First-principles data

Within PBEsol, Rb4HIBr2 [P2/m] is found to have a volume per atom of 40.0 Å3/atom.
Within EAM (force field), Mo4CuAl3 [P3m1] is found to have a Voigt–Reuss–Hill shear modulus of 26.72 GPa, a Young's modulus (Voigt–Reuss–Hill average) of 73.21 GPa, a stiffness matrix element C11 of 142.3 GPa, a stiffness matrix element C12 of 87.20 GPa, a stiffness matrix element C13 of 58.66 GPa and a stiffness matrix element C33 of 151.2 GPa.
CaVNiAs2 [#119] was studied in PBEsol (remark: without LO-TO splitting), where its highest optical phonon frequency at Γ equals 329 cm^-1.
Within r2SCAN, RaPbSeO6 [#149] (lattice fixed to that of RaPbTeO6) (remark: without LO-TO splitting) is found to have a highest optical phonon frequency at Γ of 631 cm^-1.
Within PBEsol, Sc2Hf2O7 [#12] is found to have an E_f of -3.51 eV/atom.
Within PBEsol, Ta2Mn3Si [R-3m] is found to have a stiffness matrix element C13 of 154.8 GPa, a stiffness matrix element C33 of 456.0 GPa, a stiffness matrix element C44 of 124.7 GPa, a largest atomic spin magnetic moment of 1.013 μ_B, a Poisson's ratio from the Hill-averaged bulk and shear moduli of 0.292 and a polycrystalline longitudinal sound velocity of 5.915 km/s.
Within PBEsol, HgPb2Cl4 [C2/m] is found to have a frequency of the lowest Γ-point optical mode (negative values denote imaginary frequencies) of 13.77 cm^-1, an ε_∞ (isotropic average) of 4.361 and a direction-averaged n(0) of 2.088.
Within PET-MAD-S 1.6 (machine-learned potential), Fr2NaGaF6 [Fm-3m] is found to have a volume per atom of 17.6 Å3/atom.